DFT results

We ran DFT (PBE) on Ni4Co2FeMn (P-4m2) (on the lattice of MnFeNi4Pt2) and found that its average nearest-neighbor distance is 2.589 Å and its average of the 12 shortest interatomic distances from the Co site is 2.616 Å.
We ran DFT (PBE) on Ni2PtFe3 (P4/mmm) (on the lattice of Fe3PtPd2) and found that its average nearest-neighbor distance is 2.655 Å and its average of the 12 shortest interatomic distances from the Ni site is 2.668 Å.
We ran DFT (PBE) on stannite copper zinc tin sulfide (-3% uniaxial strain along [001], other dimensions held) and found that its average nearest-neighbor distance is 2.322 Å, its minimum first-shell distance around Zn is 2.351 Å and its longest Zn–X distance (X = first-shell neighbor) is 2.351 Å.
When GaZnScO4 (R3m) (on the lattice of ScZnAlO4) is calculated with DFT-LDA, the average nearest-neighbor distance is 1.919 Å and the average of the 5 shortest interatomic distances from the Ga site is 1.878 Å.
When Ga3Y (Pm-3m) (on the lattice of YAl3) is calculated with DFT (PBE), the average nearest-neighbor distance is 3.012 Å and the average of the 12 shortest interatomic distances from the Ga site is 3.012 Å.
When trinickel aluminide (P4/mmm) (on the lattice of Cu3Al) is calculated with DFT (PBEsol), the average nearest-neighbor distance is 2.567 Å and the average of the 12 shortest interatomic distances from the Ni site is 2.571 Å.
When LiKTe (P4/nmm) (+3% biaxial strain in the (001) plane, other dimensions held) is calculated with DFT (PBEsol), the average nearest-neighbor distance is 3.099 Å, the minimum first-shell distance around Li is 2.881 Å and the longest Li–X distance (X = first-shell neighbor) is 2.881 Å.
When InAl2P3 (P3m1) (+2.4% shear strain between [0001] and [1-100]) is calculated with DFT (PBE), the average nearest-neighbor distance is 2.407 Å, the minimum first-shell distance around In is 2.505 Å and the longest In–X distance (X = first-shell neighbor) is 2.571 Å.
We ran DFT (r2SCAN) on InTh2H4 (I4/mcm) (on the lattice of Th2AlH4) and found that its average nearest-neighbor distance is 2.210 Å and its average of the 18 shortest interatomic distances from the In site is 3.191 Å.
When SnRuSr2O6 (I4/m) (+1.6% uniaxial strain along [001], other dimensions held) is calculated with DFT (PBE), the average nearest-neighbor distance is 2.145 Å, the minimum first-shell distance around Ru is 2.012 Å and the longest Ru–X distance (X = first-shell neighbor) is 2.039 Å.
When wurtzite mercuric sulfide (-3.6% uniaxial strain along [11-20], other dimensions held) is calculated with DFT (PBE), the average nearest-neighbor distance is 2.566 Å, the minimum first-shell distance around S is 2.566 Å and the longest S–X distance (X = first-shell neighbor) is 2.572 Å.
We ran DFT (PBEsol) on In5P2Sb3 (R3m) (-2.25% biaxial strain in the (11-20) plane, other dimensions held) and found that its average nearest-neighbor distance is 2.630 Å, its minimum first-shell distance around In is 2.507 Å and its longest In–X distance (X = first-shell neighbor) is 2.779 Å.
When W4S7Se (P3m1) (+2.4% biaxial strain in the (0001) plane, other dimensions held) is calculated with PBE+D3(BJ), the average nearest-neighbor distance is 2.436 Å, the minimum first-shell distance around W is 2.420 Å and the longest W–X distance (X = first-shell neighbor) is 2.535 Å.
When TiZr2HfO8 (C222) (+1.6% uniaxial strain along [001], other dimensions held) is calculated with DFT (PBEsol), the average nearest-neighbor distance is 2.017 Å, the minimum first-shell distance around Zr is 2.046 Å and the longest Zr–X distance (X = first-shell neighbor) is 2.165 Å.
We ran DFT (PBEsol) on a sheet of MoSnSe4 and found that its average nearest-neighbor distance is 2.553 Å, its out-of-plane distance between the outermost atoms is 3.137 Å, its length of lattice vector a is 3.436 Å, its unit cell dimension b is 6.846 Å and its average of the 6 shortest interatomic distances from the Mo site is 2.531 Å.
We ran DFT (PBEsol) on HfTaCSi (R3m) (on the lattice of HfWCSi) and found that its average nearest-neighbor distance is 2.308 Å and its average of the 3 shortest interatomic distances from the Ta site is 2.181 Å.
We ran DFT (PBEsol) on lanthanum nitride (Fm-3m) (on the lattice of HoN) and found that its average nearest-neighbor distance is 2.407 Å and its average of the 6 shortest interatomic distances from the La site is 2.407 Å.
When a 2D slab of tin(II) sulfide is calculated with DFT (PBE), the average nearest-neighbor distance is 2.729 Å, the out-of-plane distance between the outermost atoms is 2.423 Å, the length of lattice vector a is 4.891 Å and the average of the 4 shortest interatomic distances from the S site is 2.729 Å.
When SbVBi2I2 (P-6m2) (on the lattice of SbTaBi2I2) is calculated with PBE+D3(BJ), the average nearest-neighbor distance is 3.051 Å and the average of the 6 shortest interatomic distances from the V site is 2.924 Å.
When CdMnS2 (Cm) (on the lattice of CdZnS2) is calculated with DFT (PBEsol), the average nearest-neighbor distance is 2.380 Å and the average of the 4 shortest interatomic distances from the Mn site is 2.354 Å.
When beta-gallium(II) sulfide (P6_3/mmc) (+3% biaxial strain in the (0001) plane, other dimensions held) is calculated with PBE+D3(BJ), the average nearest-neighbor distance is 2.375 Å, the minimum first-shell distance around S is 2.375 Å and the longest S–X distance (X = first-shell neighbor) is 2.375 Å.
When HfZrO4 (I41/a) (+1.5% uniaxial strain along [001], other dimensions held) is calculated with DFT (r2SCAN), the average nearest-neighbor distance is 2.047 Å, the minimum first-shell distance around O is 2.041 Å and the longest O–X distance (X = first-shell neighbor) is 2.079 Å.
We ran DFT (PBE) on chalcopyrite copper gallium selenide (+3% biaxial strain in the (001) plane, other dimensions held) and found that its average nearest-neighbor distance is 2.493 Å, its minimum first-shell distance around Ga is 2.514 Å and its longest Ga–X distance (X = first-shell neighbor) is 2.514 Å.
We ran DFT (PBEsol) on KSe3I (R3m) (on the lattice of KS3I) and found that its average nearest-neighbor distance is 2.641 Å and its first-shell ⟨d⟩ at the Se site is 2.436 Å.